Q: What does GGA-PBE give for ScInBN₃ (C2/m) (remark: doubtful: it includes the strain energy of another functional's geometry)?
A: The E_f is -0.28 eV/atom.

Q: What does GGA-PBEsol give for Ba₄HfO₆ (R-3c) (remark: doubtful: it includes the strain energy of another functional's geometry)?
A: The E_f is -3.11 eV/atom.

Task: estimate the PET-MAD-S 1.6+D3(BJ) (machine-learned potential) result for In₂NP (P3m1).
Answer: E_f -0.10 eV/atom

Task: estimate the r2SCAN meta-GGA result for a sheet of BiSbCl6 (remark: doubtful: it includes the strain energy of another functional's geometry).
Answer: E_f -1.03 eV/atom

Q: What does GGA-PBEsol give for Sr₃Hf₃In₂C₂ (P-4m2)?
A: The E_f is -0.01 eV/atom.

Task: estimate the rev-vdW-DF2 result for Y2Sc3AlN6 (Cm) (remark: doubtful: it includes the strain energy of another functional's geometry).
Answer: E_f -1.82 eV/atom

Task: estimate the PET-OMat-S (machine-learned potential) result for VSiC₂ (Pm).
Answer: E_f 0.07 eV/atom

Q: What does r2SCAN+rVV10 give for W3MoS8 (P-6m2)?
A: The E_f is -1.01 eV/atom.

Task: estimate the MACE-MPA-0 (machine-learned potential) result for Zr₂Pt₂SSe₇ (P3m1) (remark: doubtful: it includes the strain energy of another functional's geometry).
Answer: E_f -0.86 eV/atom

As measured, InP (F-43m) has a formation enthalpy of -88.7 kJ/mol (298 K).
Task: estimate the SevenNet-l3i5 (machine-learned potential) result for InP (P6₃/mmc).
Answer: E_f 0.05 eV/atom

Task: estimate the GGA-PBE result for BaSrHf₂O₆ (Pmm2) (remark: doubtful).
Answer: E_f -3.31 eV/atom

Q: What does LAK give for NiMn (P4/mmm) (remark: doubtful: it includes the strain energy of another functional's geometry)?
A: The E_f is 0.01 eV/atom.

Task: estimate the WC result for Zn₄S₃O (Cm) (remark: doubtful: it includes the strain energy of another functional's geometry).
Answer: E_f -0.91 eV/atom

Task: estimate the TPSS result for TaVSe5 (I4mm) (remark: doubtful: it includes the strain energy of another functional's geometry).
Answer: E_f -0.22 eV/atom

Q: What does DFT-LDA give for Mo₃Ag (P2/m)?
A: The E_f is 0.35 eV/atom.

Task: estimate the MACE-MPA-0 (machine-learned potential) result for CaLaScO₄ (I4mm).
Answer: E_f -3.41 eV/atom